Simulation summary

* amorphous HfO2 on amorphous InGaZn4O7, O atom (bonded to 1 H at 1.01 Å, 1 Zn at 1.99 Å and 2 Hf at 2.13 to 2.66 Å; bonded to the added H; 0.4 Å into the amorphous HfO2 from the interface) at a Zn vacancy with added H (charge -1; 1.4 Å into the amorphous InGaZn4O7 from the interface) in a stack: HSE06 hybrid DFT (remark: one small model of the interface; includes a wider rearrangement of the stack; the passivant doesn't stay bonded at the defect) IAO atomic charge of oxygen in the electronic ground state -0.92 e
* SiO2 on (001)-oriented Si0.5Ge0.5 strained to match the silicon lattice, O atom (bonded to 2 Si at 1.65 Å with an angle of 127°; 2.5 Å from the defect's centre; 1.4 Å into the Si0.5Ge0.5 from the interface) at interstitial H (charge 0; spin moment 1 μB; 0.6 Å into the amorphous SiO2 from the interface) in a stack: HSE06 hybrid DFT (remark: one small model of the interface; the alloy is an ordered stand-in; includes a wider rearrangement of the stack) IAO atomic charge of oxygen in the electronic ground state -0.89 e
* amorphous ZrO2 on amorphous Al2O3, O atom (bonded to 3 Zr at 1.98 to 2.24 Å; 0.8 Å from the defect's centre; 1.5 Å into the amorphous ZrO2 from the interface) at an O vacancy (charge +2; 1.9 Å into the amorphous ZrO2 from the interface) in a stack: HSE06 hybrid DFT (remark: one small model of the interface; includes a wider rearrangement of the stack; atoms move off their sites; the defect has rebonded away from its first site) IAO atomic charge of oxygen in the electronic ground state -0.81 e
* Al2O3-on-Al0.25Ga0.75N heterostructure with (0001) substrate orientation, added O atom (bonded to 1 Al at 1.81 Å and 2 Ga at 1.93 to 1.94 Å; 1.2 Å into the Al0.25Ga0.75N from the interface at the N face (000-1) of Al0.25Ga0.75N) at an N dangling bond (backed by two Ga and one Al) with O in place of the N (charge 0; 1.2 Å into the Al0.25Ga0.75N from the interface at the N face (000-1) of Al0.25Ga0.75N) in a stack: HSE06 hybrid DFT (remark: one small model of the interface; the glass has partly ordered) IAO atomic charge of oxygen in the electronic ground state -0.79 e
* Al2O3 layer on the 4H-SiC(0001) surface, O atom (bonded to 3 Al at 1.79 to 1.96 Å; 4.8 Å from the defect's centre; 4.0 Å into the amorphous Al2O3 from the interface at the C face (000-1) of 4H-SiC) at an O vacancy (charge -2; 1.8 Å into the amorphous Al2O3 from the interface at the C face (000-1) of 4H-SiC) in a stack: HSE06 hybrid DFT (remark: one small model of the interface) IAO atomic charge of oxygen in the electronic ground state -0.88 e
* SiO2 on unstrained Si0.75Ge0.25(001), O atom (bonded to 2 Si at 1.59 to 1.66 Å with an angle of 132°; 3.4 Å from the defect's centre; 1.3 Å into the amorphous SiO2 from the interface) at a Ge dangling bond (backed by three Si) (charge -1; 0.4 Å into the Si0.75Ge0.25 from the interface) in a stack: HSE06 hybrid DFT (remark: one small model of the interface; the alloy is an ordered stand-in) IAO atomic charge of oxygen in the electronic ground state -0.92 e